## Ag5AsO4Se (space group P4/nmm)
r2SCAN meta-GGA results
electron Fröhlich parameter α_e: 1.00
polaron binding energy for electrons: 22 meV
effective mass of the electron polaron: 0.25 mₑ
Fröhlich polaron coupling constant for holes: 2.11
E_b (hole polaron): 47 meV
h⁺ polaron eff. mass: 1.2 mₑ

## CuNa2As (space group Cmcm), CB electrons
HSE06 + spin-orbit coupling results
maximum S²σ/τ at 300 K: 9.3 ×10¹⁰ W/(m K² s)
maximum S²σ/τ at 600 K: 29 ×10¹⁰ W/(m K² s)
maximum S²σ/τ at 900 K: 55 ×10¹⁰ W/(m K² s)

## magnesium chromate (MgCrO4) (space group C2/m), at 300 K
r2SCAN meta-GGA results
50% thermal conductivity accumulation frequency at 100 nm grain size: 123 cm^-1
90% thermal conductivity accumulation frequency at 100 nm grain size: 339 cm^-1

## Mn2YSi2 (space group I4/mmm)
r2SCAN meta-GGA results
per-axis rms displacement of Y atoms from equilibrium at 298 K: 0.067 Å
per-axis rms displacement of Mn atoms from equilibrium at 298 K: 0.064 Å
per-axis rms displacement of Si atoms from equilibrium at 298 K: 0.068 Å

## MnCuSbO6 (space group P42nm)
r²SCAN+U and HSE06 results
maximum thickness-shear-mode (TSM) coupling coefficient k²: 0.0 %
largest effective transverse piezoelectric coefficient of a clamped film: 0.09 C/m2
largest energy harvesting figure of merit e_31,f²/ε: 0.05 GPa

## vanadium(III) chloride (VCl3) (space group P-1), at 600 K
r²SCAN+U+rVV10 results
phonon thermal conductivity: 2.1 W/mK
monoisotopic lattice thermal conductivity: 2.1 W/mK
lattice thermal conductivity κ_L for 100 nm grains: 1.7 W/mK
phononic thermal diffusivity: 1.2 mm²/s
constant-volume heat capacity: 1.75 MJ/(m³ K)
heat-capacity-weighted anharmonic linewidth-to-frequency ratio in percent: 4.6

## ZnAl2Te2Se2 (space group P1)
r²SCAN and r²SCAN+rVV10 results
remark: signs depend on the cell's orientation
electrooptic constant r32: -0.45 pm/V
electrooptic constant r42: 0.43 pm/V
electrooptic constant r11: -0.43 pm/V
electrooptic constant r23: 0.36 pm/V
electrooptic constant r51: -0.32 pm/V
electrooptic constant r13: -0.26 pm/V

## HgAg2SiSeS3 (space group Cm), CB electrons
HSE06 + spin-orbit coupling results
Seebeck coefficient S at T = 300 K and doping concentration 1e+18 cm⁻³: -289 μV K⁻¹
Seebeck coefficient S at T = 300 K and doping concentration 1e+19 cm⁻³: -118 μV K⁻¹
Seebeck coefficient S at T = 300 K and doping concentration 1e+20 cm⁻³: -33 μV K⁻¹